[DFT-r2SCAN] 4H-SiC in P63mc, no. 186, H–vacancy complex (H_i–V_Si), 4H polytype, charge -3, Cs symmetry, local vibrational mode: the 3rd highest of 3 found about its light atoms, a bend or wag of H across its bond to C (remark: further local modes may be missing): harmonic wavenumber = 1025 cm-1, harmonic wavenumber (¹³C in place of ¹²C at a C 1.10 Å from the defect's H) = 1017 cm-1
[ωB97X-D3(BJ)] gaseous CrCl3, name: chromium trichloride: harmonic wavenumber (mode 1 of 6 in ascending order) = 70 cm-1, harmonic wavenumber (mode 2 of 6 in ascending order) = 107 cm-1, harmonic wavenumber (mode 3 of 6 in ascending order) = 108 cm-1, harmonic wavenumber (mode 4 of 6 in ascending order) = 387 cm-1, harmonic wavenumber (mode 5 of 6 in ascending order) = 511 cm-1, harmonic wavenumber (mode 6 of 6 in ascending order) = 511 cm-1
[DFT-PBEsol] otherwise clean Si(001)-(2×1) surface, band of the symmetric Si-H stretch of SiH2 bonded to Ge and Si (one mode per cell) at the reacting site before the step SiH2* → SiH* + H* (bridging neighbouring atoms of two dimers in one row (Si and Ge)), 2.4 nm² surface cell: harmonic wavenumber = 2079 cm-1
[r2SCAN+rVV10] (101) surface of α-cristobalite SiO2 with 4.9 Q³ silanols/nm², loss peak (mostly the O-H stretch of OH bonded to Si) in the infrared difference spectrum (after less before, reacting groups only, field normal to the surface, 20 cm-1 line width) of the step O-H* + SiH2I2 → O-SiH2I* + HI, 1.6 nm² surface cell (remark: such values missed their lab check in r2SCAN+rVV10; the product may have lower forms): harmonic wavenumber = 3773 cm-1
[r2SCAN+rVV10] hydroxylated monoclinic HfO2(-111) slab carrying 2.3 terminal OH groups, 2.3 bridging OH groups and 2.3 H2O molecules per square nanometer, band of the wag of OH2 bonded to Hf (mixed with the rock of OH2 bonded to Hf; the higher in wavenumber of 2 such; 3 modes per cell), 1.3 nm² surface cell (remark: such values missed their lab check in r2SCAN+rVV10): harmonic wavenumber (intensity-weighted mean) = 1078 cm-1, harmonic wavenumber with D in place of H = 784 cm-1
[ωB97X-D3(BJ)] gaseous VOBr2⁻, triplet, anion of: dibromooxovanadium: harmonic wavenumber (mode 1 of 6 in ascending order) = 68 cm-1, harmonic wavenumber (mode 2 of 6 in ascending order) = 139 cm-1, harmonic wavenumber (mode 3 of 6 in ascending order) = 161 cm-1, harmonic wavenumber (mode 4 of 6 in ascending order) = 220 cm-1, harmonic wavenumber (mode 5 of 6 in ascending order) = 330 cm-1, harmonic wavenumber (mode 6 of 6 in ascending order) = 1061 cm-1
[HSE06 at r2SCAN's lattice] theta-Al2O3 in C2/m, no. 12, H–F complex (H_i–F_O), charge 0, at a 3-fold site of O, C1 symmetry, local vibrational mode: the highest of 3, mainly a stretch of Al-H (remark: rough, as the stretch pulls hard on its neighbours): harmonic wavenumber = 1977 cm-1
[ωB97X-D3(BJ)] gaseous TeOBr⁻, singlet, anion of: bromooxotellurium (remark: a ground state's spin is unsure): harmonic wavenumber (mode 1 of 3 in ascending order) = 146 cm-1, harmonic wavenumber (mode 2 of 3 in ascending order) = 211 cm-1, harmonic wavenumber (mode 3 of 3 in ascending order) = 795 cm-1